DFT results

[PBEsol] TaHfCN (#166), (11-20) slab, thickness t = 6.3 Å: theoretical band gap = 0.00 eV
[SOGGA] U2SbN2 (#139): theoretical band gap = 0.00 eV
[HSE12s] TaSrF7 (#11), (010) slab, thickness t = 10.8 Å: theoretical band gap = 7.98 eV
[HISS] Sn3Y4La2O2 (#139): theoretical band gap = 0.00 eV
[HSE06] MnPd4 (I4/m), (110) surface, 8.6 Å film (remark: not the ground state): theoretical band gap = 0.00 eV
[HSE06] Mo2VReTe8 (Imm2): theoretical band gap = 0.91 eV
[r2SCAN] NiRuWSi3 (#160): theoretical band gap = 0.24 eV
[PBEsol+DMFT] RhIr2Cr (#40), (100) slab, thickness t = 8.5 Å: theoretical band gap = 0.00 eV
[LDA] Zn3Pt2Pd2Sc2 (#8): theoretical band gap = 0.00 eV
[HSE06] AlZnAu2La (#119), (100) slab, thickness t = 6.3 Å: theoretical band gap = 0.00 eV
[MS0] Pt6HfSc (#123): theoretical band gap = 0.00 eV
[BEEF-vdW] NiBaSi (#64), (001) slab, thickness t = 15.0 Å: theoretical band gap = 0.00 eV
[PBEsol+DMFT] Co3FeY2 (#194): theoretical band gap = 0.00 eV
[HSE06] NbTaFeO6 (#8): theoretical band gap = 3.21 eV
[HSE06] ZrNa2TeO6 (#148), (11-20) slab, thickness t = 11.1 Å: theoretical band gap = 4.08 eV
[HISS] Ni3Ge (#139): theoretical band gap = 0.00 eV
[TASK] Pd8CuSi2 (Immm), (001) surface, 11.4 Å film: theoretical band gap = 0.00 eV
[PBEsol] Th2NBiO (#119): theoretical band gap = 0.31 eV
[vdW-DF3-opt1] ZnTlCl3 (#12), (001) slab, thickness t = 9.7 Å: theoretical band gap = 4.13 eV
[optB88-vdW] Sn6NiCoFe4 (#71): theoretical band gap = 0.00 eV
[PBEsol] Zr4NS (#109), (110) slab, thickness t = 8.4 Å: theoretical band gap = 0.00 eV
[sX-LDA] ZnHgBeTe3 (#44): theoretical band gap = 1.42 eV
[HISS] AlGa2Ta, (100) slab, ~11 Å slab cut parallel to {110} of the tetragonal parent structure, with Cd occupying the outermost Al sites: theoretical band gap = 0.00 eV
[r2SCAN] LaIr2Al2 (P4/nmm), (100) surface, 10.7 Å film: theoretical band gap = 0.00 eV
[HSE12] AlIn4N2As3 (#160), (11-20) slab, thickness t = 5.9 Å: theoretical band gap = 1.27 eV
[r2SCAN+D3(BJ)-ATM+SOC] Sn6Cu5Au (#148), (11-20) slab, thickness t = 7.2 Å: theoretical band gap = 0.00 eV
[HSE06] Sr2NiGe (R3m), (11-20) surface, 4.2 Å film: theoretical band gap = 0.00 eV
[HSE06] Al3Zn4 (#176), (0001) slab, thickness t = 11.5 Å: theoretical band gap = 0.00 eV
[PBEsol] In3Hf2Mg (#123), (110) slab, thickness t = 4.4 Å: theoretical band gap = 0.00 eV
[PBEsol+DMFT] CoRhHfSc (#216), (110) slab, thickness t = 8.9 Å: theoretical band gap = 0.00 eV
[HSE06] palladium diselenide, (11-20) slab, thickness of about 8 Å, with substitution of the outermost Pd by Pt: theoretical band gap = 0.00 eV
[optB88-vdW] TiTaCu (P4/nmm), (100) surface, 9.5 Å film: theoretical band gap = 0.00 eV